LDA + Kubo-Greenwood on PBEsol geometries gives a random distribution of interstitial hydrogen in Co [P63/mmc] (concentration of 12.0 per 100 lattice sites, magnetic moments initialized parallel, no lattice vibrations, isotropic average) (remark: not checked against measurements; the extrapolation to zero broadening is over 20% unsure; functionals differ widely on it) a residual electrical resistivity of the up-spin subband alone (initial moments taken as spin up) of 15 micro-ohm cm and a residual electrical resistivity of the down-spin subband alone (initial moments taken as spin up) of 16 micro-ohm cm.